First-principles data

Q: What does TASK give for Rb$_3$CsTeHI (Imm2) (+3% shear strain between [100] and [010])?
A: The computed minimum direct band gap is 4.585 eV.

Task: estimate the PBEsol0 result for SnSr$_4$Se$_5$ (R$\bar{3}$m).
Answer: computed minimum direct band gap 2.705 eV, G$_{VRH}$ 30.22 GPa, Hill-averaged Young's modulus 75.23 GPa, elastic stiffness constant C$_{11}$ 86.32 GPa, elastic stiffness constant C$_{12}$ 24.95 GPa and elastic stiffness constant C$_{13}$ 35.17 GPa

Q: What does DFT-HSE06 give for Zn$_2$Cd$_3$MgSe$_6$ (P3m1)?
A: The computed minimum direct band gap is 1.856 eV and the orientationally averaged effective hole mass (harmonic average) is 0.408 m_e.

Q: What does PBE0-1/3+SOC give for Ga$_5$In$_3$As$_8$ (R3m) (on the lattice of In3Ga5P8)?
A: The computed minimum direct band gap is 2.242 eV.

Task: estimate the QSGW result for aluminum tantalate (F$\bar{4}$3m) (on the lattice of AlVO4).
Answer: computed minimum direct band gap 8.991 eV

Q: What does DFT-HSE06 give for PbZn3S3Te (P3m1) (on the lattice of HgZn3S3Te)?
A: The computed minimum direct band gap is 1.770 eV.

Q: What does GAM give for Zn$_2$CaSeO$_6$ (R3)?
A: The computed minimum direct band gap is 2.123 eV.

Q: What does DFT-r2SCAN give for ScLiSeTe (R3m)?
A: The computed minimum direct band gap is 1.585 eV.

Task: estimate the DFT-HSE06 result for PbHgSe$_2$ (Pmc2$_1$).
Answer: computed minimum direct band gap 1.759 eV

Q: What does GW (G₀W₀@PBEsol) give for K4CdP2 (R-3m)?
A: The computed minimum direct band gap is 1.870 eV.

Task: estimate the DFT-HSE06 result for AlFe$_4$VGe$_2$ (R$\bar{3}$m) (on the lattice of VFe4AlSi2).
Answer: computed minimum direct band gap 1.499 eV

Task: estimate the PBEsol+D3 result for AlGa3Se4F4 (P3m1).
Answer: computed minimum direct band gap 2.630 eV